Computed values

HCHO* on CH2CHCHCH2-precovered Ru(0001), 2.0 CH2CHCHCH2 nm⁻², slab cell with a surface area of 1.02 nm²
functional: rev-vdW-DF2
shortest C–Ru bond length between adsorbate and surface: 2.18 angstrom
shortest H–Ru bond length between adsorbate and surface: 1.89 angstrom
shortest O–Ru bond length between adsorbate and surface: 2.05 angstrom
longest C–H bond in the adsorbed species: 1.20 angstrom
C–O bond length in the adsorbate: 1.36 angstrom